First-principles data

GGA-PBEsol predicts that ordered Ir2In0.5Al0.5B2 (C2/m, no. 12) has a mean distance d_avg of the 8 nearest atoms from the In site of 2.779 Å.